compound & system & method & remark & result \\
\hline
hydroxylated ($\bar{1}$11) surface of monoclinic HfO$_2$ with 2.3 terminal and 2.3 bridging OH groups per nm² & surface Hf atom (bonded to 7 O; 1.6 Å below the adsorbate-free surface's top heavy atom) beside intact adsorbed acetone, 0.76 nm⁻² coverage & PBEsol ΔSCF on r2SCAN+rVV10 geometries & its lab check passed, but had no case like this; a bond of the surface opens; less sure for a transition metal in a compound & Hf 4f7/2 core-level shift with respect to the substrate line 0.27 eV \\
α-cristobalite SiO$_2$(101) with 4.9 Q³ silanols/nm² & Hf atom (in Cl3H2HfO3Zr; bonded to 3 O, and to 2 O of the surface) of the adsorbed product of the step Hf-O-H* + ZrCl4 → Hf-O-ZrCl3* + HCl (earlier: HfCl4 binds at O-H and loses Cl as HCl, then H2O replaces the grafted group's Cl with OH, releasing HCl (three times)), 0.61 nm⁻² coverage & r2SCAN ΔSCF on r2SCAN+rVV10 geometries & not checked against measurements; the product may have lower forms; less sure for a transition metal in a compound & E$_B$(Hf 4f7/2) − E$_B$(Hf 4f7/2 of Hf bonded to 4 Cl in gas-phase HfCl$_4$) -1.15 eV; Hf 4f7/2 BE shift, initial-state part (reference: Hf bonded to 4 Cl in gas-phase HfCl$_4$) -0.78 eV; final-state effect on the Hf 4f7/2 core-electron binding energy shift from Hf bonded to 4 Cl in gaseous HfCl$_4$ -0.37 eV \\